{"compound": "Zr9Ga2C6", "space_group": "C2/m", "method": "r²SCAN", "E_form [eV atom⁻¹]": -0.81}